{"compound": "In2Al3PAs4", "space_group": "Cm", "method": "DFT (r2SCAN)", "electron effective mass [m₀]": 0.11}